{"formula": "Pb3Si3N8", "sg": "P-6", "xc": "GW (G0W0 from r2SCAN)", "computed lowest direct bandgap [eV]": 1.153}
{"formula": "Bi₂Ag₆SC₄O₁₆", "sg": "Fd3̄", "xc": "DFT (PBEsol)", "volume [Å³ per atom]": 14}
{"formula": "gadolinium aluminum hydride GdAlH₆", "sg": "R3̄m", "case": "same cell size and shape as PrAlH₆", "xc": "WC", "maximum local spin moment [Bohr magnetons]": 6.920}
{"formula": "NpB2", "sg": "P6/mmm", "xc": "hybrid DFT (HSE06)", "density of states within about 0.4 eV of the Fermi energy [states/eV per atom]": 0.309, "maximum local spin moment [Bohr magnetons]": 2.998}
{"formula": "rhodium cobalt arsenide Rh₂CoAs", "sg": "I4/mmm", "xc": "DFT (PBEsol)", "formation energy from the elements [eV/atom]": -0.1}
{"formula": "ZrNi₂In₅ intermetallic", "sg": "I4/mmm", "xc": "PBEsol+SOC", "density of states within about 0.2 eV of the Fermi energy [states/eV per atom]": 0.368}
{"formula": "L10 NiFe", "sg": "P4/mmm", "xc": "SevenNet-l3i5 (machine-learned potential)", "energy relative to the P42/mmc phase [meV atom⁻¹]": -15.90}
{"formula": "IrNi2Ge4", "sg": "R-3m", "xc": "GAM", "computed energy gap [eV]": 0.0}